Calculated properties

RbPdAuCl4 (space group P21/c) | r2SCAN+rVV10 | magnetic moment: 0.00 μB per atom
rubidium magnesium arsenide RbMgAs (space group P4/nmm, No. 129) | r²SCAN | magnetic moment: 0.00 μB per atom
CsK(ClO4)2 (space group I-4m2, No. 119) | HSE | magnetic moment: 0.00 μB per atom
PrGa2 (space group P6/mmm) | GGA-PBE (remark: 4f moments left out) | magnetic moment: 0.00 μB per atom